formula & space group & system & measured & theory & remark & result \\
\hline
Mn3Si & Fm-3m & - & ordered moment = 2 μB (Heusler type, for Mn, Mn I site, approximate) & DFT-PBE & doubtful & density of electronic states g(E) within roughly 0.2 eV on either side of the Fermi level 0.732 states/eV per atom; avg. Fermi velocity v$_F$ 1.921 10⁵ m/s; spin polarization around the Fermi energy 90.61 %; maximum atom-resolved spin moment 2.523 μB \\
SrMgSeTe(11$\bar{2}$0) surface & R3m, no. 160 & 4.3 Å film & - & hybrid DFT (HSE06) & - & calculated E$_g$ 2.9 eV \\
Mo$_2$SeTe$_3$ & P3m1, no. 156 & neutral Se vacancy, 24-atom cell & - & hybrid DFT (HSE06) & doubtful & cell spin magnetic moment 0.500 μB; maximum atom-resolved spin moment 0.195 μB \\
Ag(111) surface & - & 16.8 Å film & Ag (Fm-3m): mean surface energy = 1.14 J/m² (crystal-vapour) & DFT-PBE & - & surface energy σ 0.8 J/m2 \\